Simulation summary

At the DFT-r2SCAN level, Al-site Ga in theta-aluminum oxide (in its lowest form at each charge) (remark: not checked against measurements) shows a lowest principal value of the elastic dipole (positive if it expands the crystal) (charge 0) of 2.8 eV, a middle principal value of the elastic dipole (positive if it expands the crystal) (charge 0) of 2.9 eV and a highest principal value of the elastic dipole (positive if it expands the crystal) (charge 0) of 3.3 eV.
At the DFT-HSE06 level, a defect pair of Si-site P and a H interstitial defect in 4H-silicon carbide (in its lowest form at each charge) (remark: the pair may not be bound; not checked against measurements) shows a lowest principal value of the elastic dipole (positive if it expands the crystal) (charge +2, Fermi level at the valence band top) of -5.9 eV, a middle principal value of the elastic dipole (positive if it expands the crystal) (charge +2, Fermi level at the valence band top) of 0.3 eV and a highest principal value of the elastic dipole (positive if it expands the crystal) (charge +2, Fermi level at the valence band top) of 4.1 eV.
According to DFT-r2SCAN, Al on Si's site next to C on Si's site in diamond cubic Si (space group Fd-3m) (in its lowest form at each charge) has a lowest principal value of the elastic dipole (positive if it expands the crystal) (charge -1, Fermi level at the valence band top) of -12.7 eV, a middle principal value of the elastic dipole (positive if it expands the crystal) (charge -1, Fermi level at the valence band top) of -12.7 eV and a highest principal value of the elastic dipole (positive if it expands the crystal) (charge -1, Fermi level at the valence band top) of -11.5 eV.
According to DFT-r2SCAN, a defect pair of a C self-interstitial and a H interstitial defect in C (carbon) (space group Fd$\bar{3}$m) (in its lowest form at each charge) has a lowest principal value of the elastic dipole (positive if it expands the crystal) (charge +1, Fermi level at the valence band top) of 21.0 eV, a middle principal value of the elastic dipole (positive if it expands the crystal) (charge +1, Fermi level at the valence band top) of 26.5 eV and a highest principal value of the elastic dipole (positive if it expands the crystal) (charge +1, Fermi level at the valence band top) of 61.0 eV.
According to DFT-HSE06, O-site Se in β-gallium(III) oxide (in its lowest form at each charge) (remark: not checked against measurements) has a lowest principal value of the elastic dipole (positive if it expands the crystal) (charge +2, Fermi level at the valence band top) of 6.3 eV, a middle principal value of the elastic dipole (positive if it expands the crystal) (charge +2, Fermi level at the valence band top) of 18.6 eV and a highest principal value of the elastic dipole (positive if it expands the crystal) (charge +2, Fermi level at the valence band top) of 25.0 eV.
At the DFT-r2SCAN level, a defect pair of In-site W and a missing Zn atom in InGaZnO$_{4}$ (IGZO) (space group P2/m) (with its cations ordered, in its lowest form at each charge) (remark: the supercell may bias an open shell's anisotropy; not checked against measurements) shows a lowest principal value of the elastic dipole (positive if it expands the crystal) (charge 0) of -6.6 eV, a middle principal value of the elastic dipole (positive if it expands the crystal) (charge 0) of -5.7 eV and a highest principal value of the elastic dipole (positive if it expands the crystal) (charge 0) of -0.6 eV.
According to DFT-r2SCAN, a Ge interstitial defect in AlN (aluminum nitride) (in the lowest form on its migration path) (remark: a rival form or path lies close; not checked against measurements) has a lowest principal value of the elastic dipole (positive if it expands the crystal) (charge 0) of 26.4 eV, a middle principal value of the elastic dipole (positive if it expands the crystal) (charge 0) of 29.8 eV and a highest principal value of the elastic dipole (positive if it expands the crystal) (charge 0) of 36.4 eV.
According to DFT-PBEsol, a defect pair of O-site Cl and a missing O atom in MgO (magnesia) (in the lowest form on its migration path) (remark: a rival form or path lies close; not checked against measurements) has a lowest principal value of the elastic dipole (positive if it expands the crystal) (charge +3, Fermi level at the valence band top) of 22.0 eV, a middle principal value of the elastic dipole (positive if it expands the crystal) (charge +3, Fermi level at the valence band top) of 22.6 eV and a highest principal value of the elastic dipole (positive if it expands the crystal) (charge +3, Fermi level at the valence band top) of 25.6 eV.
At the DFT-r2SCAN level, a defect pair of a H interstitial defect and a H interstitial defect in wurtzite beryllia (in its lowest form at each charge) (remark: the pair may not be bound; not checked against measurements) shows a lowest principal value of the elastic dipole (positive if it expands the crystal) (charge +2, Fermi level at the valence band top) of 5.9 eV, a middle principal value of the elastic dipole (positive if it expands the crystal) (charge +2, Fermi level at the valence band top) of 8.0 eV and a highest principal value of the elastic dipole (positive if it expands the crystal) (charge +2, Fermi level at the valence band top) of 24.1 eV.
According to HSEsol, Ga-site Ca in GaN (gallium(III) nitride) (in its lowest form at each charge) (remark: not checked against measurements) has a lowest principal value of the elastic dipole (positive if it expands the crystal) (charge -1, Fermi level at the valence band top) of 13.6 eV, a middle principal value of the elastic dipole (positive if it expands the crystal) (charge -1, Fermi level at the valence band top) of 14.4 eV and a highest principal value of the elastic dipole (positive if it expands the crystal) (charge -1, Fermi level at the valence band top) of 14.4 eV.
According to DFT-r2SCAN, Cl on O's site next to F on O's site in monoclinic ZrO2 (space group P21/c) (in its lowest form at each charge) (remark: not checked against measurements) has a lowest principal value of the elastic dipole (positive if it expands the crystal) (charge 0) of 3.1 eV, a middle principal value of the elastic dipole (positive if it expands the crystal) (charge 0) of 8.8 eV and a highest principal value of the elastic dipole (positive if it expands the crystal) (charge 0) of 17.5 eV.
At the HSEsol level, a missing Si atom in zircon-type hafnium orthosilicate (in its lowest form at each charge) (remark: the supercell may bias an open shell's anisotropy; not checked against measurements) shows a lowest principal value of the elastic dipole (positive if it expands the crystal) (charge -1, Fermi level at the valence band top) of -4.2 eV, a middle principal value of the elastic dipole (positive if it expands the crystal) (charge -1, Fermi level at the valence band top) of 6.1 eV and a highest principal value of the elastic dipole (positive if it expands the crystal) (charge -1, Fermi level at the valence band top) of 12.1 eV.
According to DFT-HSE06, Ca-site Na in α-calcium fluoride (in its lowest form at each charge) (remark: the supercell may bias an open shell's anisotropy; not checked against measurements) has a lowest principal value of the elastic dipole (positive if it expands the crystal) (charge 0) of -0.7 eV, a middle principal value of the elastic dipole (positive if it expands the crystal) (charge 0) of 3.4 eV and a highest principal value of the elastic dipole (positive if it expands the crystal) (charge 0) of 3.6 eV.
At the DFT-HSE06 level, Ga-site Cu in GaP (gallium(III) phosphide) (in its lowest form at each charge) (remark: not checked against measurements) shows a lowest principal value of the elastic dipole (positive if it expands the crystal) (charge 0) of -5.0 eV, a middle principal value of the elastic dipole (positive if it expands the crystal) (charge 0) of -4.2 eV and a highest principal value of the elastic dipole (positive if it expands the crystal) (charge 0) of 1.8 eV.
At the DFT-HSE06 level, Ge-site Mn in tetragonal germania (in its lowest form at each charge) (remark: the supercell may bias an open shell's anisotropy; not checked against measurements) shows a lowest principal value of the elastic dipole (positive if it expands the crystal) (charge -1, Fermi level at the valence band top) of 3.2 eV, a middle principal value of the elastic dipole (positive if it expands the crystal) (charge -1, Fermi level at the valence band top) of 6.1 eV and a highest principal value of the elastic dipole (positive if it expands the crystal) (charge -1, Fermi level at the valence band top) of 15.4 eV.
At the DFT-r2SCAN level, a defect pair of a substitutional Cu dopant and a single vacancy in alpha-titanium (space group P6$_{3}$/mmc) (in the lowest form on its migration path) (remark: a rival form or path lies close; the same calculation in PBEsol missed its lab check) shows a lowest principal value of the elastic dipole (positive if it expands the crystal) of -10.4 eV, a middle principal value of the elastic dipole (positive if it expands the crystal) of -8.2 eV and a highest principal value of the elastic dipole (positive if it expands the crystal) of -6.6 eV.
According to DD-r²SCAN, a defect pair of N-site C and a missing B atom in cubic boron nitride (in its lowest form at each charge) (remark: not checked against measurements) has a lowest principal value of the elastic dipole (positive if it expands the crystal) (charge -1, Fermi level at the valence band top) of -3.1 eV, a middle principal value of the elastic dipole (positive if it expands the crystal) (charge -1, Fermi level at the valence band top) of 8.3 eV and a highest principal value of the elastic dipole (positive if it expands the crystal) (charge -1, Fermi level at the valence band top) of 15.5 eV.
At the DD-r²SCAN level, a vacancy of O next to a vacancy of O in alpha-quartz SiO2 (space group P3221) (in its lowest form at each charge) (remark: the supercell may bias an open shell's anisotropy; not checked against measurements) shows a lowest principal value of the elastic dipole (positive if it expands the crystal) (charge -1, Fermi level at the valence band top) of -6.5 eV, a middle principal value of the elastic dipole (positive if it expands the crystal) (charge -1, Fermi level at the valence band top) of -1.3 eV and a highest principal value of the elastic dipole (positive if it expands the crystal) (charge -1, Fermi level at the valence band top) of 0.7 eV.
According to DFT-HSE06, Si-site Sb in β-silicon nitride (in its lowest form at each charge) (remark: not checked against measurements) has a lowest principal value of the elastic dipole (positive if it expands the crystal) (charge +1, Fermi level at the valence band top) of 14.3 eV, a middle principal value of the elastic dipole (positive if it expands the crystal) (charge +1, Fermi level at the valence band top) of 16.0 eV and a highest principal value of the elastic dipole (positive if it expands the crystal) (charge +1, Fermi level at the valence band top) of 16.1 eV.
At the DFT-r2SCAN level, Hf-site Mn in monoclinic hafnia (space group P2$_{1}$/c) (in its lowest form at each charge) (remark: the supercell may bias an open shell's anisotropy; not checked against measurements) shows a lowest principal value of the elastic dipole (positive if it expands the crystal) (charge -2, Fermi level at the valence band top) of 2.0 eV, a middle principal value of the elastic dipole (positive if it expands the crystal) (charge -2, Fermi level at the valence band top) of 2.6 eV and a highest principal value of the elastic dipole (positive if it expands the crystal) (charge -2, Fermi level at the valence band top) of 10.8 eV.
According to DD-r²SCAN, C on O's site next to N on O's site in HfZrO4 (space group Pc) (an ordered alloy, in its lowest form at each charge) (remark: not checked against measurements) has a lowest principal value of the elastic dipole (positive if it expands the crystal) (charge +3, Fermi level at the valence band top) of 1.1 eV, a middle principal value of the elastic dipole (positive if it expands the crystal) (charge +3, Fermi level at the valence band top) of 13.6 eV and a highest principal value of the elastic dipole (positive if it expands the crystal) (charge +3, Fermi level at the valence band top) of 15.9 eV.
According to DFT-PBEsol, a defect pair of a substitutional vanadium dopant and a single vacancy in Mo (molybdenum) (in the lowest form on its migration path) (remark: a rival form or path lies close; this method missed its lab check) has a lowest principal value of the elastic dipole (positive if it expands the crystal) of -14.4 eV, a middle principal value of the elastic dipole (positive if it expands the crystal) of -14.3 eV and a highest principal value of the elastic dipole (positive if it expands the crystal) of -14.0 eV.
At the DFT-PBEsol level, a defect pair of a substitutional W dopant and a single vacancy in Nb (niobium metal) (in the lowest form on its migration path) (remark: a rival form or path lies close; this method missed its lab check) shows a lowest principal value of the elastic dipole (positive if it expands the crystal) of -11.3 eV, a middle principal value of the elastic dipole (positive if it expands the crystal) of -11.3 eV and a highest principal value of the elastic dipole (positive if it expands the crystal) of -11.0 eV.
At the DD-r²SCAN level, Ga-site W in CuAu-I ordered In$_{0.5}$Ga$_{0.5}$As (space group P$\bar{4}$m2) (an ordered alloy, in its lowest form at each charge) (remark: not checked against measurements) shows a lowest principal value of the elastic dipole (positive if it expands the crystal) (charge +1, Fermi level at the valence band top) of -0.1 eV, a middle principal value of the elastic dipole (positive if it expands the crystal) (charge +1, Fermi level at the valence band top) of 3.0 eV and a highest principal value of the elastic dipole (positive if it expands the crystal) (charge +1, Fermi level at the valence band top) of 3.0 eV.
At the DFT-r2SCAN level, a H interstitial defect in InP (indium(III) phosphide) (in its lowest form at each charge) shows a lowest principal value of the elastic dipole (positive if it expands the crystal) (charge +1, Fermi level at the valence band top) of 5.1 eV, a middle principal value of the elastic dipole (positive if it expands the crystal) (charge +1, Fermi level at the valence band top) of 5.1 eV and a highest principal value of the elastic dipole (positive if it expands the crystal) (charge +1, Fermi level at the valence band top) of 7.8 eV.
At the DFT-HSE06 level, a defect pair of a missing O atom and a missing Zn atom in ZnO (zinc(II) oxide) (in its lowest form at each charge) (remark: not checked against measurements) shows a lowest principal value of the elastic dipole (positive if it expands the crystal) (charge +2, Fermi level at the valence band top) of 11.7 eV, a middle principal value of the elastic dipole (positive if it expands the crystal) (charge +2, Fermi level at the valence band top) of 15.5 eV and a highest principal value of the elastic dipole (positive if it expands the crystal) (charge +2, Fermi level at the valence band top) of 16.0 eV.
At the DFT-HSE06 level, a defect pair of a H interstitial defect and a H interstitial defect in Ge (germanium) (in its lowest form at each charge) shows a lowest principal value of the elastic dipole (positive if it expands the crystal) (charge 0) of 2.6 eV, a middle principal value of the elastic dipole (positive if it expands the crystal) (charge 0) of 2.8 eV and a highest principal value of the elastic dipole (positive if it expands the crystal) (charge 0) of 2.8 eV.
According to DFT-r2SCAN, Ti-site Mn in anatase titania (space group I4$_{1}$/amd) (in its lowest form at each charge) (remark: the supercell may bias an open shell's anisotropy; not checked against measurements) has a lowest principal value of the elastic dipole (positive if it expands the crystal) (charge 0) of -4.9 eV, a middle principal value of the elastic dipole (positive if it expands the crystal) (charge 0) of -4.3 eV and a highest principal value of the elastic dipole (positive if it expands the crystal) (charge 0) of -4.3 eV.
According to DD-r²SCAN, N-site C in sinoite (disilicon dinitride oxide) (in its lowest form at each charge) (remark: not checked against measurements) has a lowest principal value of the elastic dipole (positive if it expands the crystal) (charge -1, Fermi level at the valence band top) of 3.3 eV, a middle principal value of the elastic dipole (positive if it expands the crystal) (charge -1, Fermi level at the valence band top) of 7.5 eV and a highest principal value of the elastic dipole (positive if it expands the crystal) (charge -1, Fermi level at the valence band top) of 9.4 eV.
At the RPBE level, Si-site C in B20 cobalt monosilicide (remark: not checked against measurements) shows a lowest principal value of the elastic dipole (positive if it expands the crystal) of -9.5 eV, a middle principal value of the elastic dipole (positive if it expands the crystal) of 0.1 eV and a highest principal value of the elastic dipole (positive if it expands the crystal) of 0.1 eV.